Task: estimate the r2SCAN+U shifted to the HSE06 gap result for Ni2BiSbO6 (R3, rhombohedral).
Answer: n(E ⊥ c) at 589 nm 2.30 and index of refraction along c at a wavelength of 589 nm 2.27

Q: What does r2SCAN+rVV10 shifted to the HSE06 gap give for VPbCsS4 (P2_1/m, monoclinic)?
A: The refractive index at 589 nm nearly normal to the ab plane is 2.57, the n_b(589 nm) is 2.74 and the index of refraction at 5° to the a-axis for a wavelength of 589 nm is 2.94.

Q: What does r2SCAN shifted to the HSE06 gap give for painite (CaAl9ZrO18B)?
A: The n(E ⊥ c) at 589 nm is 1.78 and the index of refraction along c at a wavelength of 589 nm is 1.75.
In the lab, it shows a refractive index of 1.816 (painite, at 589 nm, in the basal plane) and a refractive index of 1.787 (painite, at 589 nm, along c).

Task: estimate the r2SCAN shifted to the HSE06 gap result for Ag2Sr5O8 (I4/mmm, tetragonal).
Answer: n(E ⊥ c) at 589 nm 2.44 and index of refraction along c at a wavelength of 589 nm 1.91

Q: What does r2SCAN+rVV10 shifted to the HSE06 gap give for CeSrAsP (R3m, rhombohedral)?
A: The n(E ⊥ c) at 589 nm is 4.45 and the index of refraction along c at a wavelength of 589 nm is 3.52.

Q: What does r2SCAN+rVV10 shifted to the HSE06 gap give for PuAuBaTe3 (Cmcm, orthorhombic)?
A: The refractive index along the a axis at 589 nm is 2.85, the n_b(589 nm) is 3.14 and the index of refraction along c at a wavelength of 589 nm is 3.15.

Q: What does r2SCAN shifted to the HSE06 gap give for Li5SbO4 (P2_1/m, monoclinic)?
A: The refractive index n for 589 nm light polarised at 25° to the c axis is 1.85, the n_b(589 nm) is 1.94 and the index of refraction at 38° to the a-axis for a wavelength of 589 nm is 1.96.

Task: estimate the r2SCAN+U shifted to the HSE06 gap result for manganese orthovanadate (Mn3V2O8) (I-4, tetragonal).
Answer: n(E ⊥ c) at 589 nm 2.38 and index of refraction along c at a wavelength of 589 nm 2.25